{"compound": "bare Cu(110)", "system": "ordered monolayer of the thiol C8H18S (R-SH → RS* + ½ H2, R = octyl), 4.46 molecules per nm², 2 per cell", "method": "BEEF-vdW on rev-vdW-DF2 geometries", "remark": "not checked against measurements", "work function of the bare surface [eV]": 4.65}
{"compound": "formation of NiHBr(CO)₃ from Ni(CO)₃ and HBr by gas-phase oxidative addition", "method": "ωB97M-V on a saddle from the learned potential OrbMol-v2", "remark": "not checked against measurements; DFT didn't confirm this saddle", "electronic energy of the transition state for step 2 of 2 on the singlet pathway relative to the separated reactants [kJ mol⁻¹]": 26.8}
{"compound": "dissociation of [Ru(C₂H₃N₃)₂(H₂O)₄]³⁺ into [Ru(C₂H₃N₃)₂(OH)(H₂O)₃]²⁺ and H⁺ in water", "system": "ligand, in any protonation state: 1,2,4-triazole", "method": "r2SCAN-D4/SMD//B3LYP-D4 with no outer waters and a literature proton hydration energy", "remark": "the same calculation in ωB97M-V/SMD missed its lab check; the method's mean absolute error on like measurements is 4.0 log units", "ionisation constant pKa at 25 °C": -5.7}
{"compound": "rhenium", "space_group": "P6₃/mmc", "system": "unsupported 1.78-nm-thick nanosheet with (0001) faces, made, number of atomic layers: 8, T: 300 K, transport axis: [11-20]", "method": "r²SCAN", "remark": "not checked against measurements", "ballistic conductance divided by width (Gb/W) [G₀/nm]": 23.1, "area-normalized ballistic conductance [×10¹⁵ S/m²]": 1.00, "(G_bal/A)/(G_bal/A)_bulk": 0.903, "electrical conductivity normalized to the bulk value for the same constant relaxation time": 0.982}
{"compound": "elemental silicon-I", "system": "substitutional Al dopant complexed with a substitutional Al dopant, total magnetic moment 1 μB for q = -1 and 0 μB for q = -2", "method": "DD-r2SCAN", "remark": "the pair isn't bound at some charges; such values missed their lab check", "relaxation energy in charge state -1, from the equilibrium geometry of charge state -2 [eV]": 0.18, "dimensionless Huang–Rhys coupling constant S for the defect relaxing in charge state -1 from its charge -2 geometry": 6.3, "effective harmonic phonon energy of the q = -1 potential energy curve in the -1/-2 configuration coordinate diagram [meV]": 29, "relaxation energy in charge state -2, from the equilibrium geometry of charge state -1 [eV]": 0.19, "dimensionless Huang–Rhys coupling constant S for the defect relaxing in charge state -2 from its charge -1 geometry": 5.9, "effective harmonic phonon energy of the q = -2 potential energy curve in the -1/-2 configuration coordinate diagram [meV]": 33}
{"compound": "H:Ge(001)-2×1", "system": "loss peak (mostly the symmetric Ge-H stretch of GeH2 bonded to two Ge) in the infrared difference spectrum (after less before, reacting groups only, field normal to the surface, 20 cm-1 line width) of the step H* + H* → H2(g) (with both atoms from the first of two neighbouring top atoms that aren't dimerised (GeH-H and GeH-H); each site atom also has an outer H), 2.6 nm² per periodic cell", "method": "r2SCAN+rVV10", "remark": "not checked against measurements; the product may have lower forms", "equivalent single-line IR intensity of the bleach (peak-height basis, per cell) [km/mol]": 9.2}
{"compound": "bare (10-10) surface of AlN", "system": "ordered monolayer of the thiol C12H10S (R-SH → RS* + H*, R = biphenyl-4-yl, H* on a surface anion)", "method": "rev-vdW-DF2", "remark": "not checked against measurements; a small difference, which magnifies errors", "reaction energy ΔEr per molecule inserted into the monolayer (from 2.59 to 3.24 molecules/nm², negative if downhill) [eV]": -4.0, "reaction energy ΔEr per molecule inserted into the monolayer (from 3.24 to 4.32 molecules/nm², negative if downhill) [eV]": -3.2}
{"compound": "water-induced Ti–O bond scission in aqueous Ti(OH)F₂-OTi(OH)₃ (a molecular model of TiO₂)", "system": "3 extra explicit H2O, pure water, hydrolysis reaction", "method": "ωB97M-V/C-PCM//B3LYP-D4", "remark": "this method missed its lab check; the change with temperature is unreliable; the metal has fewer neighbors than in many solids, so may react far more easily than its film; the metal may hold too few waters; ωB97M-V's barriers on metals are below measured ones; forms with a further bridge, which can be much lower, were left out", "base-10 logarithm of the per-bond Eyring rate (s⁻¹) in neat water at 80 °C": 3.7, "base-10 logarithm of the per-bond Eyring rate (s⁻¹) in neat water at 160 °C": 5.2}
{"compound": "gallium(III) arsenide", "space_group": "F-43m", "system": "substitutional Se on the As site at the Ga-core 90° Shockley partial, Burgers vector 1/6⟨112⟩, line along ⟨110⟩, glide plane (111), core structure: glide set, with the double-period reconstruction, one defect per 16.0 Å of line", "method": "r²SCAN", "remark": "this method missed its lab check in Si; includes the potential of a charged line, which depends on the cell", "binding energy to the dislocation in charge state +1 (positive = attractive) [eV]": 0.55}
{"compound": "carbon-doped oxide (SiCOH) with one CH3 for every three Si (amorphous Si₃₀C₁₀O₅₅H₃₀ model)", "system": "reaction Si-O + H2S → Si-SH + H-O of one molecule with one Si-O bond, one scissile bond of 1.63 Å selected for a low-lying transition state, with 4 O around the target Si and 2 Si around the leaving O, whose other bond is at 126° to it", "method": "rev-vdW-DF2 on r2SCAN+rVV10 geometries", "remark": "the same calculation in r2SCAN+rVV10 missed its lab check on reaction energies; the glass is a bond-switching model", "reaction energy relative to the gas-phase molecule and the pristine glass (negative = exothermic) [eV]": 0.60}
{"compound": "amorphous Ga-Zn-O with Ga:Zn = 1:5", "system": "O atom (bonded to 1 Ga and 2 Zn; 3.69 Å from the defect) at an O vacancy holding one H (charge +1; as H on metal; the missing O was bonded to 5 Zn; nearest metals Zn at 1.9 Å, Zn at 2.3 Å, Zn at 2.3 Å, Zn at 2.4 Å and Zn at 2.7 Å)", "method": "r²SCAN", "remark": "such values missed their lab check; a learned potential made the glass", "¹⁷O quadrupolar coupling constant C_Q [MHz]": 4.46, "quadrupolar asymmetry": 0.30}
{"compound": "La_Si defect near the interface between amorphous La₂O₃ and the amorphous SiO₂ beneath it", "system": "0.6 Å deep in the a-SiO₂ layer measured from interface 1, bonded to 4 O", "method": "HSE", "remark": "one site in one model", "net spin magnetic moment in charge state -1 [μB]": 0.00, "shortest bond length of the La atom, to O, charge state -1 [angstrom]": 2.191, "partial charge of the lanthanum atom from intrinsic atomic orbitals, charge state -1 [e]": 1.15}
{"compound": "amorphous InGaZnO_x (In/Ga/Zn molar ratio 4/2/3)", "system": "O atom (bonded to 3 In and 1 Zn; to 3 In without the defect; 3.87 Å from the defect) at interstitial H (charge -1; as H on metal; nearest metals Zn at 1.6 Å, In at 2.0 Å, Zn at 2.7 Å, Zn at 2.8 Å and Zn at 3.1 Å)", "method": "r²SCAN", "remark": "such values missed their lab check; a learned potential made the glass; usually not the lowest form at this charge; includes a lasting rearrangement of the glass", "¹⁷O quadrupolar coupling constant C_Q [MHz]": 4.01, "quadrupolar asymmetry": 0.47}
{"compound": "TiN(111), with a full layer of NH in the places of the next N", "system": "surface Ti atom (bonded to 3 N, and to F of the adsorbate; 0.7 Å above the adsorbate-free surface's top heavy atom) beside adsorbed atomic F, coverage 1.08 per nm²", "method": "r2SCAN on r2SCAN+rVV10 geometries", "remark": "an idealized termination; a bond of the surface opens", "Bader effective charge of titanium in the ground state [e]": 2.13, "Bader atomic charge q(Ti) in the core-hole final state, hole charge counted [e]": 1.78}
{"compound": "zircon-type ZrSiO₄", "system": "Y substitutional on Zr, charge 0, spin 1/2, about C1 symmetry, nucleus: O with 1 Si at 1.66 Å and 2 Zr at 2.22 to 2.29 Å, 2.32 Å from the atom with the most spin", "method": "HSE", "remark": "the defect's images may have set the spin's place; the sign means little, as η is near 1", "CQ(¹⁷O) [MHz]": 4.16, "η_EFG": 0.93}
{"compound": "single O adatom on clean TaC(100)", "method": "RPBE", "remark": "not checked against measurements", "adatom binding energy relative to the free atom (negative = bound) [eV]": -5.930}
{"compound": "amorphous SiO₂ surface bearing 1.4 free OH groups per square nanometer", "system": "etch step (*O)3Si(OH) + HF(g) + NH3(g) → (*O)3SiF + H2O(g) + NH3(g) (HF replacing OH, with NH3 as the proton's relay), Si center with Si-O distances of 1.62, 1.64, 1.64 and 1.66 Å before reaction, 1.62 Å bond cleaved, 1.45 nm² simulation cell", "method": "r2SCAN+rVV10", "remark": "one patch of a glass that a learned potential made; one site of one small amorphous model; other bonds change too; the surface is metastable, as it has a lower form", "zero-point contribution to ΔE_rxn from separated reactants to separated products [eV]": 0.03}
{"compound": "MoOCl₄* dissociation into MoCl₄* and O* on the Si-terminated (112) surface of tetragonal MoSi₂ with 5.6 preadsorbed I atoms per nm²", "system": "slab cell with a surface area of 1.24 nm²", "method": "harmonic transition-state theory on RPBE//rev-vdW-DF2", "remark": "the surface itself rearranges; the layer rearranges into a higher form than its reference, and a lower one may exist; the barrier may be too high, as the path starts above the reactants' lowest state; the search may have missed a lower arrangement of the layer; may be too fast, as any rise to the separated fragments isn't counted; the reactant is unbound in this method, so this means little", "log10 of the rate constant of the forward reaction in s⁻¹ at 200 °C": -12.5, "log10 of the rate constant of the forward reaction in s⁻¹ at 300 °C": -8.2, "log10 of the rate constant of the forward reaction in s⁻¹ at 400 °C": -5.2}
{"compound": "the gas-phase dissociation SMe⁺ (rearranged) → H2CS⁺ + H", "system": "parent molecule: methanethiyl radical", "method": "ωB97M-V//ωB97X-D3(BJ)", "remark": "not checked against measurements", "energy change on dissociation at 0 K [eV]": 3.63}
{"compound": "thermal ALD of CuAl on Al/Cu-terminated η2-CuAl(001) (axes b < c < a) from [Cu(Me-amd)]2, then AlH(CH3)2", "system": "doses: 10 Pa for 2 s then 100 Pa for 10 s, with 5 s purges, Me-amd: N,N'-dimethylacetamidinate", "method": "a mean-field microkinetic model on RPBE//rev-vdW-DF2 (worse than guessing on published processes)", "remark": "this model missed its lab check; growth from the precursor alone may be false; the precursor already loosens a ligand as it lands; the model has no sink for the precursor's carbon, so any that stays limits growth; unlimited, CVD-like growth from an endless supply of gas, off the film's composition, with solid C favoured; the co-reactant alone keeps depositing its own metal", "net Al loading per cycle at T = 400 °C [atoms/nm²]": 210000, "net Cu loading per cycle at T = 400 °C [atoms/nm²]": 240}
{"compound": "InGaZnO4", "space_group": "P2/m", "system": "Hf on In's site next to interstitial O, with its cations ordered, on the In site with 6 O neighbours at a mean 2.19 Å, net spin 1 μB at charge +2 and 0 μB at charge +1", "method": "r2SCAN + one-dimensional multiphonon theory with HSE06 coupling", "remark": "one charge would lose its carrier to a band; other routes probably dominate; such values missed their lab check badly, and real capture can be far faster", "electron-capture cross section of the +2 charge state at room temperature, direct multiphonon process [cm²]": 5.9e-20}
{"compound": "reaction Ru(CH3)Cp(CO)2* → Ru(cyclo[CCHCHCHCH])(CH3)(CO)2* + H* on Ru(0001) precovered with 10.1 H per nm²", "system": "slab cell with a surface area of 1.59 nm²", "method": "rev-vdW-DF2", "remark": "the search may have missed a lower arrangement of the layer", "stretched C-H bond length in the TS geometry (bond breaking) [angstrom]": 1.49, "ν_imag of the transition state (magnitude, slab frozen) [cm⁻¹]": 857, "transition-state net Bader charge of the adsorbate [e]": -0.98, "ZPVE correction to the forward barrier height [eV]": -0.19}
{"compound": "SiH₃Cl(ads) → SiH₂Cl(ads) + H(ads) on Si-terminated PtSi(011), axes b < a < c, at an Si precoverage of 15.8 nm⁻²", "system": "slab cell with a surface area of 1.58 nm²", "method": "harmonic transition-state theory on rev-vdW-DF2", "remark": "this method missed its lab check on clean surfaces' barriers; the search may have missed a lower arrangement of the layer", "log10 of the rate constant of the forward reaction in s⁻¹ at 200 °C": 6.0, "log10 of the rate constant of the forward reaction in s⁻¹ at 300 °C": 6.9, "log10 of the rate constant of the forward reaction in s⁻¹ at 400 °C": 7.6, "reactive sticking coefficient at 300 °C (log10)": -5.1}
{"compound": "interface-adjacent O vacancy for o-Hf₀.₅Zr₀.₅O₂(100) on a-Al₂O₃", "system": "0.8 Å into the orthorhombic Hf0.5Zr0.5O2 from interface 1, at a site bonded to 1 Al + 1 Hf + 1 Zr", "method": "HSE", "remark": "one site in one model; this method missed its lab check", "frozen-geometry +1 → 0 transition level above the valence-band top of orthorhombic Hf₀.₅Zr₀.₅O₂ [eV]": 5.71, "reorganisation energy released in charge state 0 after vertical charge transition from +1 [eV]": 1.08, "frozen-geometry 0 → +1 transition level above the valence-band top of orthorhombic Hf₀.₅Zr₀.₅O₂ [eV]": 3.34, "reorganisation energy released in charge state +1 after vertical charge transition from 0 [eV]": 1.30, "mass-weighted atomic displacement on charge capture or emission, ΔQ (+1/0) [amu^½ Å]": 3.9}